First-principles data

| Compound | Symmetry | System | Functional | Remark | Result |
|---|---|---|---|---|---|
| CaNbBi2O8 | Cmmm | (010) surface, 10.7 Å film | HSE06 | - | calculated band gap 0.00 eV |
| KH | Fm-3m | Na incorporated on the K sublattice (NaK), 1 out of 16 | LDA | doubtful: it includes the strain energy of another functional's geometry | substitution energy 0.25 eV |
| Mo2Pd3 | I4/mmm | - | PET-OMat-S (machine-learned potential) | - | elastic constant C44 113.6 GPa; Poisson's ratio (Hill average) 0.313; longitudinal speed of sound in a polycrystal 5.311 km/s; transverse speed of sound in a polycrystal 2.769 km/s; elastic Debye temperature 372.0 K |
| (001)-oriented Fe4Pt2Pd3 surface | C2/m | thickness t = 15.3 Å | r2SCAN | - | work function 4.26 eV |